Computed values

formula; space group; case; theory; remark; ionization energy [eV]; experiment
chalcopyrite SnMgAs2(110) slab; -; slab thickness = 8.7 Å; GGA-PBE; -; 5.1; -
rhombohedral Bi2Te3; R-3m, rhombohedral; sheet, 3-layer; LDA; -; 5.1; Bi2Te3 (R-3m): ionisation energy 5.3 eV (photoemission threshold)
tetragonal Bi2OS2; P4/nmm, tetragonal; sheet, 2-layer; LDA; -; 5.3; -
ZnI2; -; sheet; LDA; -; 6.0; -
CuPt-ordered Ga0.5Al0.5As(11-20) slab; -; slab thickness = 4.0 Å; GGA-PBE; -; 5.4; -
wurtzite CdTe; P63mc; (11-20) surface, 11.7 Å film; GGA-PBEsol; -; 5.4; CdTe (F-43m): ionisation energy 5.78 eV
tetragonal Ba2S3(110) slab; I41md, tetragonal; slab thickness = 4.3 Å; GGA-PBEsol; -; 4.3; -
BeTe; F-43m; (110) surface, 11.9 Å film; LAK; -; 5.4; -
trigonal ordered Cd0.5Zn0.5S(11-20) slab; P3m1, trigonal; slab thickness = 9.8 Å; GGA-PBEsol; -; 6.1; -
alpha-quartz SiO2; P3121; (0001) surface, 9.1 Å film; LDA; -; 8.6; SiO2 (amorphous): ionisation energy 9.4 eV
In2SeS; Cm; sheet, 2 layers; PBE+D3(BJ); doubtful; 5.8; -
GaInSSe; -; sheet; r²SCAN; doubtful; 6.1; -
tetragonal AlLiO2(001) slab; P41212, tetragonal; slab thickness = 11.0 Å; GGA-PBEsol; -; 6.3; -
zinc-blende Si0.5Ge0.5(110) slab; -; 9.8 Å thick hydrogen-passivated film; GGA-PBEsol; -; 4.5; -
P; -; substitutional Sb impurity in a sheet, Sb doping level: 3.12%; HSE06@PBE; doubtful; 6.6; -
rucklidgeite (Bi2PbTe4); -; sheet, 2-layer; rev-vdW-DF2; -; 5.2; -
CrBr3; -; sheet; PBE+rVV10L+U; -; 6.7; -
InGaAsSb; P3m1; (11-20) surface, 4.3 Å film; PBE+D3; -; 5.2; -
tetragonal ScYN2(110) slab; P4/mmm, tetragonal; slab thickness = 9.5 Å; GGA-PBE; -; 3.2; -
tetragonal ThOSe(100) slab; P4/nmm, tetragonal; slab thickness = 8.0 Å; GGA-PBEsol; -; 4.6; -
rhombohedral ordered In0.5Ga0.5Te(11-20) slab; R-3m, rhombohedral; slab thickness = 4.2 Å; PW91; -; 5.2; -
monoclinic ordered Mg0.5Cd0.5Cl2; C2/m, monoclinic; sheet, 2-layer; r²SCAN+rVV10; -; 8.3; -
monoclinic ordered Ge0.5Si0.5O2(010) slab; Pc, monoclinic; slab thickness = 7.1 Å; WC; -; 7.9; -
cubic InN(110) slab; F-43m, cubic; slab thickness = 10.6 Å; HSE; -; 5.9; -